Simulation summary

Compound & Symmetry & Case & Functional & Remark & Result & lab value \\
\hline
hydroxylated monoclinic HfO$_2$($\bar{1}$11) with terminal and bridging OH densities of 2.3 and 2.3 nm⁻² respectively & - & band of the bend of OH bonded to two Hf (the 2nd highest in wavenumber of 4 such; one mode per cell) at the reacting site after the step O-H* + WF6 → O-WF5* + HF, lateral cell size 1.3 nm² & PBEsol & such values missed their lab check in r2SCAN+rVV10; the product may have lower forms & vibrational frequency in the harmonic approximation 916 cm-1 & - \\
Si(100)-(2×1), with one F on each dimer atom & - & Si atom (in Cl2HSi; bonded to H and 2 Cl, and to F of the surface) of reacted SiHCl3 (split into Cl2FHSi (with F from the slab, with no bond to the surface) and Cl (on Si)), coverage 0.85 per nm² & r²SCAN on r²SCAN+rVV10 geometries & other products may be lower & ground-state Bader charge of Si 2.93 e; Bader charge of Si with the core hole (hole charge included) 2.53 e; ΔN$_{Bader}$ of the adsorbate (core-hole state minus ground state, overestimates charge transfer) 0.21 & - \\
amorphous InGaZnO4 (cooled at 270 K/ps) & - & O atom (bonded to 1 In, 1 Ga and 1 Zn; 2.95 Å from the defect) at interstitial H (charge -1; as H on metal; nearest metals In at 1.7 Å, Zn at 3.0 Å, Ga at 3.2 Å, Zn at 3.4 Å and Zn at 3.5 Å) & HSE06 on r²SCAN geometries & such values missed their lab check; a learned potential made the glass; usually not the lowest form at this charge & ¹⁷O QCC (C_Q) 3.51 MHz & - \\
zinc-blende AlP & F-43m & - & r²SCAN & - & lattice parameter along the a axis 5.473 Å & a = 5.451 Å (sphalerite, 298 K) \\
gas-phase dissociative ionization e⁻ + Si(nPr)Cl2 → SiCl2 + nPr⁺ (rearranged) + 2 e⁻ & - & - & ωB97M-V//ωB97X-D3(BJ) & not checked against measurements & thermochemical threshold at 0 K 8.86 eV & - \\
gaseous Bi(OtBu) & - & name: (tert-butoxo)bismuth & binary-encounter-Bethe (BEB) theory on Hartree-Fock orbitals with an ωB97M-V threshold & not checked against measurements & total ionization cross section at an incident electron energy of 50 eV 15.9 Å²; total ionization cross section at an incident electron energy of 70 eV 16.7 Å²; total ionization cross section at an incident electron energy of 100 eV 16.1 Å²; total ionization cross section at an incident electron energy of 200 eV 12.6 Å²; total ionization cross section at an incident electron energy of 500 eV 7.30 Å²; total ionization cross section at an incident electron energy of 1000 eV 4.40 Å² & - \\
β-silicon nitride & - & vanadium atom occupying a Si lattice site, orientation-averaged, defect charge -1, spin moment 2 μ$_B$, concentration 1·10²⁰ cm⁻³, neglecting scattering by free electrons and holes & HSE06 (partly with r²SCAN force constants) + T-matrix and Boltzmann transport & the same calculation in r2SCAN missed its lab check on dopants that give free carriers; leaves out scattering by the defect's spin or reorientation; this method makes the pure crystal's conductivity far too high & lattice thermal conductivity at 300 K with defect scattering from the mass difference only 161 W/(m K) & - \\
P21/c ZrO$_2$ with 6.25% of the cations replaced by Ti & - & Zr$_{30}$Ti$_2$O$_{64}$ SQS supercell, one configuration, matched to the polar phase's (001) plane at -3% biaxial strain, own lowest-energy orientation & r²SCAN+rVV10 & - & monoclinic angle β 97.4 degrees; volume/cation 33.34 Å³; mean of the two in-plane normal stresses (positive in tension) -13.5 GPa & - \\
gas-phase ligand exchange Ru(acac)2(CO)2 + SiH2Cl2 → Ru(acac)Cl(CO)2 + SiH2ClOC(CH3)(CHC(CH3)(O)) & - & acac: acetylacetonate & transition-state theory with Eckart tunneling on PW6B95-D3(BJ)//ωB97X-D3(BJ) (ωB97X-V for some structures) & not checked against measurements & common logarithm of the high-pressure limiting rate coefficient in cm³ molecule⁻¹ s⁻¹ at 100 °C -26.5; common logarithm of the high-pressure limiting rate coefficient in cm³ molecule⁻¹ s⁻¹ at 200 °C -24.2; common logarithm of the high-pressure limiting rate coefficient in cm³ molecule⁻¹ s⁻¹ at 300 °C -22.7; common logarithm of the high-pressure limiting rate coefficient in cm³ molecule⁻¹ s⁻¹ at 400 °C -21.5 & - \\
H-transfer step from adsorbed HCOO to the Ru(0001) surface, HCOO* → CO$_2$* + H* & - & - & harmonic transition-state theory on rev-vdW-DF2 & this method missed its lab check on barriers & log10 of the forward rate coefficient in s⁻¹ at 200 °C 6.8; log10 of the forward rate coefficient in s⁻¹ at 300 °C 7.8; log10 of the forward rate coefficient in s⁻¹ at 400 °C 8.6; log10 of the site-normalized backward rate constant in s⁻¹ at unit coverages, 300 °C 8.3 & - \\
gas-phase dissociative electron attachment e⁻ + ZrCpF → ZrF⁻ + Cp & - & - & ωB97M-V//ωB97X-D3(BJ) & not checked against measurements & thermochemical threshold at 0 K 3.77 eV & - \\
bare Cu(100) following chlorine adsorption, 1.0 × 10¹⁴ cm⁻² Cl added & - & lateral cell area of 1.01 nm² & r²SCAN+rVV10 & - & number of back bonds broken in the simulation cell 0.0 & - \\
aluminum diboride & P6/mmm, #191 & at the r2SCAN equilibrium geometry & LAK + Boltzmann transport with a constant relaxation time & the same calculation in r2SCAN missed its lab check on Hall coefficients for a constant mean free path & ordinary Hall coefficient for B ∥ a and ω$_{cτ}$ ≪ 1 at 295 K (R$_H$ < 0 for electrons) -1.34 ×10⁻¹⁰ m³/C; low-field ordinary Hall coeff. (295 K, B ∥ c, n-type negative) 0.657 ×10⁻¹⁰ m³/C; directionally averaged low-field Hall coefficient R$_0$ at T = 295 K -0.673 ×10⁻¹⁰ m³/C & - \\
the gas-phase dissociation ReF6⁻ → ReF5⁻ + F & - & - & ωB97M-V//ωB97X-D3(BJ) & not checked against measurements & reaction energy for dissociation at 0 K 4.95 eV & - \\
gas-phase reaction AlMe3(py) → AlMe3 + pyridine & - & py: pyridine & ωB97M(2)//PBE0-D3(BJ) & this method missed its lab check & enthalpy of bond dissociation at 298 K 109.3 kJ/mol & - \\
bond cleavage in MoO$_2$(NH$_2$)Cl$_2$* yielding MoO$_2$(NH)Cl$_2$* and H* on the Mo/N-terminated (001) facet of β-phase Mo$_2$N & - & - & RPBE//rev-vdW-DF2 & - & forward barrier E$_a$,fwd, referenced to the adsorbed reactant 1.68 eV & - \\
amorphous InGaZn$_4$O$_7$ capped with amorphous Al$_2$O$_3$ & - & O atom (bonded to 1 Al at 1.71 Å and 2 Zn at 1.90 to 1.93 Å; 4.3 Å from the defect's centre; 0.1 Å into the amorphous Al2O3 from the interface) at an O vacancy with 2 N in place of 2 O beside it (charge 0; 1.3 Å into the amorphous Al2O3 from the interface) in a stack & r²SCAN ΔSCF on HSE06 geometries & atoms' shifts narrowly missed their lab check; one small model of the interface; includes a wider rearrangement of the stack; atoms move off their sites & O 1s core-level shift (CLS) referenced to the same atom in the defect-free cell 0.02 eV & - \\
a-Al$_2$O$_3$ with an OH site density of 7.2 sites/nm² & - & HfCl4 adsorbed on a full inhibitor layer of ethanol (bound by EtOH + OH* → C2H5O* + H2O; 5.4 per nm²), lateral cell area: 1.11 nm² & transition-state theory on optB88-vdW//r²SCAN+rVV10 & not checked against measurements; one patch of a glass that a learned potential made; the slab has a lower form; with estimated vibrations & Arrhenius activation energy E$_a$,des for desorption of the intact molecule, T = 250 °C 0.89 eV; log10[k$_{des}$,mol (s⁻¹)] at 150 °C 6.4; log10[k$_{des}$,mol (s⁻¹)] at 250 °C 8.5; log10[k$_{des}$,mol (s⁻¹)] at 350 °C 9.8 & - \\
NH overlayer on CoAl(110) with both Al and Co exposed & - & simulation cell of 0.91 nm² in the surface plane & r²SCAN+rVV10//rev-vdW-DF2 & not checked against measurements; the energy of spin polarization is rev-vdW-DF2's; the slab's lower magnetic state isn't used & integral formation energy per adsorbate at 8.8 nm⁻², NH$_3$(g)/H$_2$(g) references -0.55 eV & - \\
In-Ga-Zn oxide (amorphous, 1:2:1 metal atomic ratio) & - & Ga atom (bonded to 4 O; 3.93 Å from the defect) at an O vacancy (charge +2; the missing O was bonded to 3 In; nearest metals In at 2.3 Å, In at 2.5 Å, In at 2.7 Å, Ga at 3.3 Å and Ga at 3.9 Å) & HSE06 on r²SCAN geometries & such values missed their lab check; a learned potential made the glass; the sign means little, as η is near 1 & gallium-71 quadrupolar coupling C_Q 15.4 MHz & - \\
alpha-quartz SiO2 & P3221 & N on O's site next to interstitial F, charge -1, spin 1/2, about C1 symmetry, nucleus: O with 2 Si at 1.61 to 1.62 Å, 2.8 Å from the atom with the most spin & r²SCAN on HSE06 geometries & - & ¹⁷O NQCC -5.38 MHz; Voronoi atomic spin population ρ 0.017 electrons & - \\
bare NiSi(010), in the setting Pnma, whose b is the shortest axis & - & reaction BuSH → SBu* + H* (by S-H scission; BuSH = butanethiol), 1.13 nm² cell, gas at 10 Pa & transition-state theory on optB88-vdW//r²SCAN+rVV10 & r2SCAN+rVV10 missed its lab check on sticking probabilities; the slab has a lower form & log10 of the back-reaction rate constant in s⁻¹ at 250 °C 3.1; log10 of the reactive sticking probability at 250 °C 0.0 & - \\
product adduct in the gas-phase ligand-exchange reaction of Al(CH$_3$)$_3$ with AlI$_3$ to give Al(CH$_3$)$_2$I and Al(CH$_3$)I$_2$ & - & singlet spin state & PW6B95-D3(BJ)//ωB97X-D3(BJ) & not checked against measurements & ΔH_298 with respect to the isolated reactants -146.3 kJ/mol & - \\
amorphous In-Ga-Zn oxide (In:Ga:Zn = 2:1:1) & - & O atom (neighbours Ga at 1.85 Å (which has 4 O), Ga at 1.86 Å (4 O), Zn at 1.99 Å (4 O); 2.59 Å from the defect) at an O vacancy (charge +1; the missing O was bonded to 2 In and 2 Zn; nearest metals Zn at 1.9 Å, Zn at 2.0 Å, In at 2.4 Å, In at 2.5 Å and Ga at 3.3 Å) & HSE06 on r²SCAN geometries & a learned potential made the glass; it may ionize in a larger cell; this form is never the stable one in HSE06 & local s spin magnetization inside the PAW sphere 0.004 electrons; n$_p$↑ − n$_p$↓ within the atomic PAW sphere 0.020 electrons & - \\
In-Ga-Zn oxide (amorphous, 4:1:1 metal atomic ratio) & - & O atom (neighbours Ga at 1.86 Å (which has 4 O), Zn at 2.14 Å (5 O), In at 2.24 Å (5 O), In at 2.27 Å (5 O); 3.03 Å from the defect) at an O vacancy (charge +1; the missing O was bonded to 3 In; nearest metals In at 1.8 Å, In at 2.3 Å, In at 2.7 Å, In at 3.8 Å and In at 3.9 Å) & LAK on r²SCAN geometries & a learned potential made the glass; it may ionize in a larger cell; this form is never the stable one in HSE06 & local s spin magnetization inside the PAW sphere 0.009 electrons; n$_p$↑ − n$_p$↓ within the atomic PAW sphere 0.056 electrons & - \\
gas-phase dissociative electron attachment e⁻ + ZnEtCl → ZnCl⁻ + C2H5 & - & - & CCSD(T)//ωB97X-D3(BJ) & not checked against measurements & thermochemical threshold at 0 K 0.94 eV & - \\
gallium nitride & - & Ge atom occupying a N lattice site, spin state with total moment 0 μB for defect charge +5 and 1 μB for defect charge +4, metastable form of the defect at charge +5 & r²SCAN & it has rearranged away from the named sites; the same atoms are lower as another defect; one charge is never the lowest (negative U); an unsure charge correction; one charge would lose its carrier to a band; such values missed their lab check & reorganisation energy λ for q = +5, starting at the q = +4 equilibrium geometry 0.53 eV; dimensionless Huang–Rhys coupling constant S for the defect relaxing in charge state +5 from its charge +4 geometry 17; effective phonon energy at charge +5, +5/+4 configuration coordinate 25 meV; reorganisation energy λ for q = +4, starting at the q = +5 equilibrium geometry 0.61 eV; dimensionless Huang–Rhys coupling constant S for the defect relaxing in charge state +4 from its charge +5 geometry 18; effective phonon energy at charge +4, +5/+4 configuration coordinate 28 meV & - \\
the first transition state in the aqueous cleavage of the Ge-O bond of GeCl3-OGeH3 (a cluster model of GeO2) by HF & - & 3 further explicit waters, etchant at 1 mol/L, associative path; at this point: Ge-F forms and 2 H transfers & B3LYP-D4/C-PCM & - & Ge-O bond distance (bond to the leaving group) 1.751 Å; magnitude of the imaginary frequency ν‡ 184 cm-1; incipient Ge–F bond length 2.407 Å; angle between the forming bond and the leaving-group bond 80 degrees & - \\
gas-phase addition reaction of WOF$_4$ with SiH$_4$ giving WH(SiH$_3$O)F$_4$ & - & - & PBE0-D3(BJ)//ωB97X-D3(BJ) & not checked against measurements & ΔH‡ (298 K, singlet path, vs. separated reactants) 100.3 kJ/mol & - \\
clean W(110) & - & Mo atom (in Cl3MoO; bonded to O and 3 Cl, and to 2 W of the surface) of the adsorbed product of the step MoOCl4 → MoOCl3* + Cl*, surface coverage 0.88 nm⁻² & r²SCAN ΔSCF on r²SCAN+rVV10 geometries & not checked against measurements; not fully relaxed in its magnetic state; the product may have lower forms; less sure for a transition metal in a compound & Mo 3d5/2 core-level shift relative to Mo bonded to O and 4 Cl in gas-phase MoOCl$_4$, with the work function of the adsorbate-free surface added -7.24 eV; initial-state part of the Mo 3d5/2 shift (relative to Mo bonded to O and 4 Cl in gaseous MoOCl4, after adding the adsorbate-free surface's work function) -3.73 eV; final-state (screening) part of the Mo 3d5/2 shift (relative to Mo bonded to O and 4 Cl in gaseous MoOCl4, after adding the adsorbate-free surface's work function) -3.51 eV & - \\
monoclinic ZrO2 & P21/c & N on O's site next to interstitial H, charge -1, spin 1/2, on the O site with 3 Zr at a mean 2.09 Å, about C1 symmetry, nucleus: N with 1 H at 1.03 Å and 3 Zr at 2.11 to 2.20 Å, part of the defect, 2.17 Å from the atom with the most spin & r²SCAN on HSE06 geometries & this charge is never the stable one & ¹⁴N quadrupole coupling constant e²qQ/h 2.78 MHz; Voronoi atomic spin population ρ 0.004 electrons & - \\
Ti + Kr system (two neutral atoms in free space) & - & pair energy minus the sum of the isolated-atom energies, lowest state found & scalar-relativistic r²SCAN & not checked against measurements; r2SCAN's free Ti atom has a configuration that isn't the lowest in CCSD(T) & two-body interaction energy at 0.9 Å separation 199.8 eV; two-body interaction energy at 1 Å separation 130.3 eV; two-body interaction energy at 1.1 Å separation 87.05 eV; two-body interaction energy at 1.2 Å separation 59.55 eV; two-body interaction energy at 1.3 Å separation 40.80 eV; two-body interaction energy at 1.4 Å separation 28.24 eV & - \\